DFT results

orthorhombic In3Ba7O2 [Cmmm] was studied in r2SCAN+rVV10, where its mass per unit volume equals 5.65 g/cm^3, its energy above the convex hull of competing phases equals 6 meV per atom, its cohesion energy equals 3.73 eV per atom and its DOS(E_F) equals 0.52 per eV per atom.
Within r²SCAN, orthorhombic Nb3Ti5 [Pmm2] is found to have a mass per unit volume of 6.08 g/cm^3, an energy above the convex hull of competing phases of 54 meV per atom, a cohesion energy of 5.29 eV per atom and a DOS(E_F) of 1.14 per eV per atom.
When GaTe (monoclinic, C2/m) is measured, the density is 5.44 g/cm³. rock-salt GaTe [Fm-3m] was studied in r²SCAN, where its mass per unit volume equals 6.52 g/cm^3, its energy above the convex hull of competing phases equals 229 meV per atom, its cohesion energy equals 2.77 eV per atom and its DOS(E_F) equals 0.37 per eV per atom.
Within r²SCAN, tetragonal AlReSi [P4/nmm] is found to have a mass per unit volume of 9.89 g/cm^3 and a cohesion energy of 5.79 eV per atom.
Within r2SCAN+rVV10, orthorhombic ordered CdTe0.8S0.2 [Imm2] is found to have a mass per unit volume of 5.66 g/cm^3, an energy above the convex hull of competing phases of 17 meV per atom and a cohesion energy of 2.53 eV per atom.
Within r²SCAN, orthorhombic NiPuC2 [Amm2] is found to have a mass per unit volume of 10.69 g/cm^3, an energy above the convex hull of competing phases of -12 meV per atom, a cohesion energy of 6.01 eV per atom and a DOS(E_F) of 0.46 per eV per atom.
Within r²SCAN, Au2HfIn [Fm-3m] is found to have a mass per unit volume of 14.99 g/cm^3, a cohesion energy of 4.35 eV per atom and a DOS(E_F) of 0.27 per eV per atom.
Within r2SCAN+rVV10, tetragonal RhHfLa [P4/nmm] is found to have a mass per unit volume of 9.71 g/cm^3, an energy above the convex hull of competing phases of 6 meV per atom, a cohesion energy of 6.20 eV per atom and a DOS(E_F) of 0.97 per eV per atom.
In experiments on Ge (Fd-3m), the density is 5.33 g/cm³ (cubic, 298 K) and the cohesive energy is 372 kJ/mol, or 3.86 eV per atom (bulk heat of sublimation). Within r²SCAN, diamond-cubic Ge [Fd-3m] is found to have a mass per unit volume of 5.28 g/cm^3, an energy above the convex hull of competing phases of 1 meV per atom and a cohesion energy of 3.88 eV per atom.
Within rev-vdW-DF2, tetragonal PbBa3Cl4F4 [P4mm] is found to have a mass per unit volume of 5.16 g/cm^3 and an energy above the convex hull of competing phases of 5 meV per atom.
YThN2 [R-3m] was studied in r²SCAN, where its mass per unit volume equals 9.04 g/cm^3, its energy above the convex hull of competing phases equals 31 meV per atom, its cohesion energy equals 6.73 eV per atom and its DOS(E_F) equals 0.27 per eV per atom.
Within r2SCAN+rVV10, monoclinic InBi3S6 [P21/m] is found to have a mass per unit volume of 6.33 g/cm^3, an energy above the convex hull of competing phases of 45 meV per atom and a cohesion energy of 3.35 eV per atom.
Within r²SCAN, AgInSeS [I212121] is found to have a mass per unit volume of 5.28 g/cm^3, an energy above the convex hull of competing phases of 2 meV per atom and a cohesion energy of 3.24 eV per atom.
Within r2SCAN+rVV10, Ag3NbTe4 [P-43m] is found to have a mass per unit volume of 6.05 g/cm^3, an energy above the convex hull of competing phases of 9 meV per atom and a cohesion energy of 3.54 eV per atom.
Within r2SCAN+rVV10, tetragonal ordered Zr0.5Ti1.5As [I4mm] is found to have a mass per unit volume of 6.36 g/cm^3, an energy above the convex hull of competing phases of 21 meV per atom, a cohesion energy of 5.50 eV per atom and a DOS(E_F) of 0.50 per eV per atom.
orthorhombic Pr3PS2 [Immm] was studied in r²SCAN, where its mass per unit volume equals 5.69 g/cm^3, its energy above the convex hull of competing phases equals -4 meV per atom and its DOS(E_F) equals 0.36 per eV per atom.
Within r²SCAN, rhombohedral Ni8Sc3Ca [R3m] is found to have a mass per unit volume of 6.49 g/cm^3, an energy above the convex hull of competing phases of 20 meV per atom, a cohesion energy of 4.66 eV per atom and a DOS(E_F) of 0.61 per eV per atom.
tetragonal Co2BaSi2 [I4/mmm] was studied in r²SCAN, where its mass per unit volume equals 5.49 g/cm^3, its energy above the convex hull of competing phases equals 18 meV per atom and its DOS(E_F) equals 0.29 per eV per atom.
hexagonal Zn2Y2Te [P-6m2] was studied in r2SCAN+rVV10, where its mass per unit volume equals 6.02 g/cm^3, its energy above the convex hull of competing phases equals 2 meV per atom, its cohesion energy equals 3.82 eV per atom and its DOS(E_F) equals 0.58 per eV per atom.
Within r²SCAN, tetragonal Zn3BeNi4 [P4/mmm] is found to have a mass per unit volume of 8.42 g/cm^3, an energy above the convex hull of competing phases of 7 meV per atom, a cohesion energy of 3.63 eV per atom and a DOS(E_F) of 0.28 per eV per atom.
Ag2HgSnTe2S2 [C2] was studied in r²SCAN, where its mass per unit volume equals 6.12 g/cm^3, its energy above the convex hull of competing phases equals 50 meV per atom and its cohesion energy equals 2.70 eV per atom.
cubic ReGdBa2O6 [Fm-3m] was studied in r²SCAN, where its mass per unit volume equals 7.87 g/cm^3, its energy above the convex hull of competing phases equals -14 meV per atom, its cohesion energy equals 6.14 eV per atom and its DOS(E_F) equals 0.40 per eV per atom.
Measurements on Al2CaO4 (phase not stated) find a density of 2.981 g/cm³ (298 K, monoclinic). Within r²SCAN, calcium ferrite-type Al2CaO4 is found to have a mass per unit volume of 3.99 g/cm^3, an energy above the convex hull of competing phases of 32 meV per atom and a cohesion energy of 6.24 eV per atom.
Within r2SCAN+rVV10, monoclinic SbTeS3 [P21/m] is found to have a mass per unit volume of 4.56 g/cm^3, an energy above the convex hull of competing phases of 106 meV per atom, a cohesion energy of 2.96 eV per atom and a DOS(E_F) of 0.33 per eV per atom.